Simulation summary

r²SCAN+rVV10 run on α-cristobalite SiO2(101) slab bearing 4.9 single silanols (≡Si-OH) per square nanometer of surface, gain peak (mostly the O-H stretch of OH bonded to Hf and Si) in the infrared difference spectrum (after less before, reacting groups only, field normal to the surface, 20 cm-1 line width) of the step O-Hf(NEtMe)(OH)2* + H2O → O-Hf(OH)3* + HNEtMe (earlier: Hf(NEtMe)4 binds at O-H and loses NEtMe as HNEtMe, then H2O replaces the grafted group's NEtMe with OH, releasing HNEtMe (twice)), computational cell 1.6 nm² in area (remark: not checked against measurements; the product may have lower forms) finished: ΔIIR gained per cell (equal-height single line) = 13 km/mol
r²SCAN+rVV10 run on clean Si(001)-(2×1) surface, gain peak (mostly the Ge-H stretch of GeH bonded to three Si) in the infrared difference spectrum (after less before, reacting groups only, field normal to the surface, 20 cm-1 line width) of the step H2O(g) → OH* + H* (at neighbouring atoms of two dimers in one row (bare Ge and bare Ge)), computational cell 2.4 nm² in area (remark: not checked against measurements; the product may have lower forms) finished: ΔIIR gained per cell (equal-height single line) = 17 km/mol
r²SCAN+rVV10 run on hydroxyl-terminated monoclinic HfO2(-111) with 2.3 terminal and 2.3 bridged OH per nm², gain peak (mostly the symmetric C-H stretch of CH2 bonded to two C) in the infrared difference spectrum (after less before, reacting groups only, field normal to the surface, 20 cm-1 line width) of the step O-H* + Ru(EtCp)(dmpd) → O-Ru(EtCp)* + Hdmpd (dmpd = 2,4-dimethylpentadienyl), computational cell 1.3 nm² in area (remark: not checked against measurements; the product may have lower forms) finished: ΔIIR gained per cell (equal-height single line) = 18 km/mol